DFT results

r2SCAN+rVV10 run on monoclinic Hg2 Pu1 Rb2 Te4 in C2/m finished: energy of formation = -0.89 eV/atom